interstitial O near the interface of SiO2 on the polar faces of 4H-SiC, 3.9 Å into the amorphous SiO2 from interface 2, the C face, (000-1), of 4H-SiC against SiO2, bonded to 2 Si at charge 0, bonded to 2 Si at charge -2; HSE (remark: one site in one model; includes a wider rearrangement of the stack; its rebonding leaves an atom further out short of a bond; the defect moves or rebonds away from this site; not converged with the cell's size; its depth differs with its charge; this method missed its lab check; includes rebonding); vertical level above valence band of 4H-SiC (charge -1 to -2) 2.68 eV; relaxation energy after the vertical transition (charge -1 to -2) 2.22 eV; mass-weighted displacement ΔQ between the charge states (-1/-2) 11.6 amu^½ Å